We ran DFT (PBEsol) on BaNiPdGa (space group P2_1/m) (2/2 superlattice) and found that its volume is 21.9 Å³/atom.
We ran r2SCAN meta-GGA on Sc3B (space group R-3m) and found that its density of states within about 0.4 eV of the Fermi level is 1.445 states/eV per atom.